compound, space group, theory, G₀W₀ conduction-band complexity factor, electron effective mass m* from single-shot GW along the axis of smallest mass [m_e], G₀W₀ conduction-band effective mass in the heavy-mass direction [m_e], assured Nv*K* for electrons from one-shot GW, assured electron DOS mass mde from one-shot GW [m_e]
BaTa2O6, P4/mmm, G₀W₀@r2SCAN, 1.9, 0.31, 4.31, 1.9, 0.67
Na₄CdP₂, R3̄m, G₀W₀@r2SCAN, 1, 0.17, 0.26, 1, 0.22
TiSn5O12, P-421m, G₀W₀@r2SCAN, 1, 0.27, 0.38, 1, 0.29
KNbSe2, P-6m2, G₀W₀@r2SCAN, 10.2, 0.59, 0.68, 6.8, 1.75
TlBa₂NbO₆, Fm3̄m, G₀W₀@r2SCAN, 2.9, 0.32, 0.32, 2.9, 0.66
Pd₂S₃, Pmmn, G₀W₀@r2SCAN, 2.1, 0.95, 2.30, 2.1, 2.19
ZnPdO₃, R3̄, G₀W₀@r2SCAN, 6, 1.10, 1.87, 6, 5.00